Q: What does r²SCAN+rVV10 and r²SCAN give for Sr2ZnSb2 (Cmc21)?
A: The elastic constant (C11) is 87.3 GPa, the elastic constant (C12) is 28.7 GPa, the elastic constant (C13) is 27.5 GPa, the elastic constant (C22) is 65.7 GPa, the elastic constant (C23) is 27.2 GPa and the elastic constant (C33) is 41.5 GPa.

Task: estimate the r²SCAN+rVV10 and r²SCAN result for Na4 Se4 Sn1 (P-421c).
Answer: elastic constant (C11) 41.1 GPa, elastic constant (C12) 11.1 GPa, elastic constant (C13) 17.3 GPa, elastic constant (C33) 53.5 GPa, elastic constant (C44) 5.9 GPa and elastic constant (C66) 11.6 GPa

Q: What does r²SCAN+rVV10 and r²SCAN give for aluminium monoselenide (P-6m2)?
A: The elastic constant (C11) is 101 GPa, the elastic constant (C12) is 27.8 GPa, the elastic constant (C13) is 9.4 GPa, the elastic constant (C33) is 31.9 GPa and the elastic constant (C44) is 8.3 GPa.

Task: estimate the DFT (r2SCAN) result for O7 Si2 Sr1 Zr1 (C2).
Answer: elastic constant (C46) 24.4 GPa

Q: What does DFT (r2SCAN) give for As1 Au1 O4 (I-4)?
A: The elastic constant (C11) is 193 GPa, the elastic constant (C12) is -35.4 GPa, the elastic constant (C13) is 42.9 GPa, the elastic constant (C33) is 60.9 GPa, the elastic constant (C44) is 30.8 GPa and the elastic constant (C66) is 27.5 GPa.

Q: What does r²SCAN+U and HSE06 give for PbMn(SO4)2 (P43212)?
A: The elastic constant (C11) is 125 GPa, the elastic constant (C12) is 53.1 GPa, the elastic constant (C13) is 36.1 GPa, the elastic constant (C33) is 146 GPa, the elastic constant (C44) is 19.5 GPa and the elastic constant (C66) is 29.3 GPa.

Q: What does DFT (r2SCAN) give for Ag1 O6 Ta1 W1 (R3)?
A: The elastic constant (C15) is 11.2 GPa.

Q: What does r²SCAN+rVV10 and r²SCAN give for Ba4 Bi2 O1 (I4mm)?
A: The elastic constant (C11) is 66.7 GPa, the elastic constant (C12) is 22.3 GPa, the elastic constant (C13) is 20.2 GPa, the elastic constant (C33) is 51.8 GPa, the elastic constant (C44) is 17.3 GPa and the elastic constant (C66) is 26.9 GPa.

Q: What does DFT (r2SCAN) give for Mg2MoO4(SeO3) (P21)?
A: The elastic constant (C11) is 117 GPa, the elastic constant (C12) is 33.6 GPa, the elastic constant (C13) is 47.1 GPa, the elastic constant (C22) is 59.1 GPa, the elastic constant (C23) is 40.6 GPa and the elastic constant (C33) is 120 GPa.

Q: What does DFT (r2SCAN) give for Ca2 O5 W1 (C2)?
A: The elastic constant (C11) is 127 GPa, the elastic constant (C12) is 59.8 GPa, the elastic constant (C13) is 60.0 GPa, the elastic constant (C22) is 100 GPa, the elastic constant (C23) is 72.2 GPa and the elastic constant (C33) is 190 GPa.

Task: estimate the DFT (r2SCAN) result for Ag3 S4 Sb1 (Pmn21).
Answer: elastic constant (C44) 10.1 GPa, elastic constant (C55) 10.8 GPa and elastic constant (C66) 9.8 GPa

Task: estimate the DFT (r2SCAN) result for BiMgO2F (P4mm).
Answer: elastic constant (C11) 170 GPa, elastic constant (C12) 88.2 GPa, elastic constant (C13) 39.5 GPa, elastic constant (C33) 50.3 GPa, elastic constant (C44) 22.2 GPa and elastic constant (C66) 97.7 GPa

Q: What does r²SCAN+rVV10 and r²SCAN give for C5H4MgN2O5 (P21)?
A: The elastic constant (C46) is -0.6 GPa.

Q: What does DFT (r2SCAN) give for Cu3 Sb4 Tb3 (I-43d)?
A: The elastic constant (C11) is 159 GPa, the elastic constant (C12) is 46.0 GPa and the elastic constant (C44) is 55.7 GPa.

Q: What does r²SCAN+rVV10 and r²SCAN give for Hg1 In4 P4 S1 (R3m)?
A: The elastic constant (C11) is 114 GPa, the elastic constant (C12) is 47.0 GPa, the elastic constant (C13) is 42.3 GPa, the elastic constant (C33) is 127 GPa, the elastic constant (C44) is 25.6 GPa and the elastic constant (C14) is -10.6 GPa.

Task: estimate the DFT (r2SCAN) result for Al1 Ba1 N5 O3 Si4 (Cmc21).
Answer: elastic constant (C44) 93.4 GPa, elastic constant (C55) 95.8 GPa and elastic constant (C66) 46.0 GPa